At the HSE06 on r2SCAN geometries level, an In atom (bonded to 5 O at 2.07 to 2.21 Å) in amorphous InGaZnO4 of low density (5.53 g/cm³) (defect-free, quenched sample 7) (remark: such values missed their lab check, which had only other elements; a learned potential made the glass) shows an indium-115 quadrupolar coupling C_Q of 433 MHz.